At the HSE06 at r2SCAN's lattice level, C on B's site next to O on N's site in BN in F-43m (charge 0, C3v symmetry) shows a mean C–N distance over 3 neighbors of the defect C atom in a 96-site cell with one k-point of 1.464 Å and a mean O–B distance over 3 neighbors of the defect O atom in a 96-site cell with one k-point of 1.519 Å.